DFT results

Pd5Sr [#191]; PET-OMAD-S (machine-learned potential); bulk modulus: 126 GPa
AlSrSiH [#156], under biaxial strain of -0.75% in the (0001) plane; PBEsol; bulk modulus: 58 GPa
B2 CuPd [#221]; LDA; bulk modulus: 209 GPa
beta-PbLi [#221]; PET-OMAD-S (machine-learned potential); bulk modulus: 34 GPa